## rhombohedral Cu₂NiAu₃Ag₃In₆ (#146)
GAM results
remark: doubtful: it includes the strain energy of another functional's geometry
alloy formation enthalpy from the P3m1 parent compounds NiAuAgIn₂ and CuAuAgIn₂: -3.611 meV/atom